DFT results

We ran r2SCAN on a Be$_{15}$Sn$_{16}$CP$_{32}$(101) slab in P-4 and found that its surface energy is 0.85 J/m².
When a CuZnGaS$_3$(110) slab in I-42d is calculated with r2SCAN, the surface energy is 0.55 J/m².
We ran r2SCAN+rVV10 on a CaLa$_2$Te$_4$(001) slab in I-42d and found that its surface energy is 0.68 J/m².
When a LaNb$_3$O$_9$(10-2) slab in P2$_1$/m is calculated with r2SCAN, the surface energy is 0.58 J/m².
When an Ag$_2$CuPSe$_4$(001) slab in I-4 is calculated with r2SCAN, the surface energy is 0.26 J/m².
When a Sc$_4$SiS$_2$(131) slab in Cmcm is calculated with r2SCAN, the surface energy is 1.09 J/m².
When a BaCu$_2$SnS$_4$(0001) slab in P3$_1$21 is calculated with r2SCAN+rVV10 (remark: may be polar), the surface energy is 0.85 J/m².
We ran r2SCAN on an Y$_2$CdS$_4$ thiospinel(311) slab and found that its surface energy is 0.74 J/m².
When a CuNb$_2$CS$_2$(0001) slab in P3m1 is calculated with r2SCAN, the surface energy is 0.81 J/m².
When a Sc$_5$Rh$_2$Ga$_4$(100) slab in Pbam is calculated with r2SCAN, the surface energy is 1.50 J/m².
We ran r2SCAN on the (110) surface of YCu5Al7 in Imm2 and found that its surface energy is 1.49 J/m².
We ran r2SCAN on the (101) surface of La5B4N9 in Pbcm and found that its surface energy is 1.26 J/m².
When the (0001) surface of Ag3Sn3Se8 in R-3m is calculated with r2SCAN+rVV10, the surface energy is 0.26 J/m².
We ran r2SCAN on an Y$_5$Pt$_2$(111) slab in C2/c and found that its surface energy is 1.12 J/m².
We ran r2SCAN on the (101) surface of CaCdO2 in Pnma (remark: perhaps lowered by a distortion) and found that its surface energy is 1.04 J/m².
When the (21-32) surface of BaPd3Cu2 in P6/mmm is calculated with r2SCAN+rVV10, the surface energy is 1.57 J/m².
When a ReB2-type MnB$_2$(10-11) slab is calculated with r2SCAN, the surface energy is 2.82 J/m².
We ran r2SCAN+rVV10 on a Sc$_4$Sb$_3$Se(201) slab in Cmmm and found that its surface energy is 0.67 J/m².
When a TcFe$_{12}$(11-20) slab in R-3 is calculated with r2SCAN, the surface energy is 2.61 J/m².
When a Ca$_5$Ni$_9$As$_7$(10-10) slab in P-6 (NSP calculation) is calculated with r2SCAN, the surface energy is 0.69 J/m².
We ran r2SCAN on the (311) surface of SrMgCu4 in F-43m and found that its surface energy is 0.85 J/m².
We ran r2SCAN+rVV10 on a Ho$_3$AlC$_3$(101) slab in Pmma (remark: perhaps lowered by a distortion) and found that its surface energy is 1.48 J/m².
We ran r2SCAN on a ScTi$_7$Al$_{24}$(111) slab in P4/mmm and found that its surface energy is 1.55 J/m².
We ran r2SCAN on a NaLi$_{15}$Ta$_{16}$O$_{48}$(011) slab in P-1 and found that its surface energy is 0.79 J/m².